First-principles data

compound; system; theory; remark; result
c-Ge (Fd-3m) at a substitutional B doping level of 6.8×10²⁰ cm⁻³ (atomic fraction 1.56%); non-SOC calculation, ordered array of neutral impurities, host at its undoped r2SCAN lattice constants, conduction band edge defined at L; r2SCAN; not checked against measurements; "shift of the valence band edge on doping (aligned at the host's cores) 0.048 eV; spectral weight kept by the valence band edge 99 %; share of the valence band edge on B 1.2 %; shift of the conduction band edge on doping (aligned at the host's cores) 0.021 eV; spectral weight kept by the conduction band edge 99 %; share of the conduction band edge on B 0.6 %"
Be-substituted InAs (F-43m, 3.12% Be occupancy on the In site, 5.6×10²⁰ cm⁻³); periodically arranged neutral impurities, cell dimensions from r2SCAN+rVV10 for the undoped crystal, no spin-orbit interaction; LAK on r2SCAN geometries; not checked against measurements; "shift of the valence band edge on doping (aligned at the host's cores) 0.038 eV; spectral weight kept by the valence band edge 98 %; share of the valence band edge on Be 0.3 %; shift of the conduction band edge on doping (aligned at the host's cores) 0.054 eV; spectral weight kept by the conduction band edge 100 %; share of the conduction band edge on Be 1.1 %"